Pt8CoAuZn6 (Cmmm)
functional: SevenNet-l3i5 (machine-learned potential)
transverse wave speed cT in a polycrystalline solid: 1.708 km/s
elastic-constant Debye temperature TD: 234.0 K

TaFeGe (Pnma), (010) surface, 3.8 Å film
functional: TM
remark: doubtful
work function: 4.37 eV